layered hexagonal (held flat) Ga0.75Sc0.25N with compensating vacancies on 2.08% of the cation sites and compensating vacancies on 2.08% of the N sites, stress-free, one quasi-random Ga35Sc12N47 cell by r2SCAN+rVV10 → ECN of Ga 3.9, mean bond length around Ga 1.978 Å, ECN of Sc 4.4, mean bond length around Sc 2.105 Å, ECN of N 3.9, mean bond length around N 2.006 Å
Pca2₁ ZrO2 with Ga on 12.5% and Ta on 12.5% of the cation sites, stress-free, one quasi-random Zr24Ga4Ta4O64 cell by r2SCAN+rVV10 → ECN of Ga 5.2, mean bond length around Ga 1.996 Å, ECN of Zr 6.4, mean bond length around Zr 2.126 Å, ECN of Ta 6.2, mean bond length around Ta 2.025 Å
Ca/Ti co-doped zinc-blende GaN (12.5% Ca and 12.5% Ti, as fractions of cation sites), stress-free, one quasi-random Ga36Ca6Ti6N48 cell by r2SCAN+rVV10 → ECN of Ga 3.9, mean bond length around Ga 1.957 Å, ECN of Ti 3.9, mean bond length around Ti 1.922 Å, ECN of Ca 4.0, mean bond length around Ca 2.255 Å
NaCl-type GaN with magnesium substituting for 8.33% of the cations and oxygen for 8.33% of the anions, stress-free, one quasi-random Ga44Mg4N44O4 cell by r2SCAN+rVV10 → ECN of Ga 5.9, mean bond length around Ga 2.101 Å, ECN of Mg 6.0, mean bond length around Mg 2.144 Å, ECN of N 5.9, mean bond length around N 2.101 Å
tetragonal (P42/nmc) Hf0.5Zr0.5O2 with Ga on 6.25% of the cation sites and compensating vacancies on 1.56% of the O sites, clamped to the polar phase's (001) plane at 0% biaxial strain, in its own lowest orientation, one quasi-random Hf15Zr15Ga2O63 cell by r2SCAN+rVV10 (remark: the tetragonal cell is distorted, and is tetragonal only on average) → ECN of Ga 4.1, mean bond length around Ga 1.889 Å, ECN of Hf 6.2, mean bond length around Hf 2.117 Å, ECN of Zr 6.4, mean bond length around Zr 2.141 Å
GaN, layered hexagonal, buckling suppressed by constraint, Sc dopant on 41.7% of cation sites, clamped to the wurtzite phase's (0001) plane at -1% biaxial strain, one quasi-random Ga28Sc20N48 cell by r2SCAN+rVV10 → ECN of Ga 3.1, mean bond length around Ga 1.860 Å, ECN of Sc 3.9, mean bond length around Sc 2.032 Å, ECN of N 3.2, mean bond length around N 1.916 Å
zinc-blende GaN co-doped with 8.33% Be on the cation sublattice and 8.33% O on the anion sublattice, stress-free, one quasi-random Ga44Be4N44O4 cell by r2SCAN+rVV10 → ECN of Ga 4.0, mean bond length around Ga 1.937 Å, ECN of Be 3.5, mean bond length around Be 1.758 Å, ECN of N 3.9, mean bond length around N 1.918 Å
wurtzite GaN containing 16.7 at.% boron relative to total cations, (0001) film at 0% biaxial strain, one quasi-random Ga40B8N48 cell by r2SCAN+rVV10 → ECN of Ga 4.0, mean bond length around Ga 1.934 Å, ECN of B 3.8, mean bond length around B 1.624 Å, ECN of N 3.4, mean bond length around N 1.828 Å
Zn-Mo co-doped wurtzite GaN with 12.5% Zn and 4.17% Mo on the cation sites, stress-free, one quasi-random Ga40Zn6Mo2N48 cell by r2SCAN+rVV10 → ECN of Ga 3.9, mean bond length around Ga 1.941 Å, ECN of Zn 3.9, mean bond length around Zn 2.016 Å, ECN of Mo 3.9, mean bond length around Mo 1.871 Å
layered hexagonal (held flat) GaN with Sc on 33.3% of the cation sites, with the dopants filling whole columns along c, stress-free, Ga32Sc16N48 cell by r2SCAN+rVV10 → ECN of Ga 4.1, mean bond length around Ga 2.004 Å, ECN of Sc 4.7, mean bond length around Sc 2.122 Å, ECN of N 4.2, mean bond length around N 2.041 Å
layered hexagonal GaN co-doped with 8.33 cat% Ca and 8.33 cat% Hf, held flat, stress-free, one quasi-random Ga40Ca4Hf4N48 cell by r2SCAN+rVV10 → ECN of Ga 3.7, mean bond length around Ga 1.968 Å, ECN of Ca 4.7, mean bond length around Ca 2.263 Å, ECN of Hf 4.6, mean bond length around Hf 2.095 Å
Ge-doped rocksalt GaN with Ge on 6.25% of cation sites and charge-compensating cation vacancies on 2.08%, stress-free, one quasi-random Ga44Ge3N48 cell by r2SCAN+rVV10 → ECN of Ga 5.9, mean bond length around Ga 2.102 Å, ECN of Ge 5.9, mean bond length around Ge 2.023 Å, ECN of N 5.8, mean bond length around N 2.096 Å
Sc-substituted GaN in the rocksalt structure (Sc cation-site fraction 25%), stress-free, one quasi-random Ga36Sc12N48 cell by r2SCAN+rVV10 → ECN of Ga 5.9, mean bond length around Ga 2.124 Å, ECN of Sc 6.0, mean bond length around Sc 2.192 Å, ECN of N 5.9, mean bond length around N 2.139 Å
GaN, layered hexagonal, buckling suppressed by constraint, Sc dopant on 8.33% of cation sites, clamped to the wurtzite phase's (0001) plane at -3% biaxial strain, one quasi-random Ga44Sc4N48 cell by r2SCAN+rVV10 → ECN of Ga 3.2, mean bond length around Ga 1.849 Å, ECN of Sc 4.2, mean bond length around Sc 2.058 Å, ECN of N 3.2, mean bond length around N 1.857 Å
Zn/Ta co-doped zinc-blende GaN (4.17% Zn and 2.08% Ta, as fractions of cation sites), stress-free, one quasi-random Ga45Zn2TaN48 cell by r2SCAN+rVV10 → ECN of Ga 4.0, mean bond length around Ga 1.944 Å, ECN of Ta 4.0, mean bond length around Ta 1.943 Å, ECN of Zn 4.0, mean bond length around Zn 2.014 Å
Al,Ga-codoped m-Hf0.5Zr0.5O2 (P21/c), 6.25% Al and 6.25% Ga per cation site, compensating V_O on 3.12% of O sites, stress-free, one quasi-random Hf14Zr14Al2Ga2O62 cell by r2SCAN+rVV10 → ECN of Ga 4.9, mean bond length around Ga 1.947 Å, ECN of O 3.3, mean bond length around O 2.095 Å